DFT results

formula  space group  functional  near-Fermi-level density of states (DOS, window half-width ≈ 0.2 eV) [states/eV per atom]
AsGaInN  R3m  AM05  0.299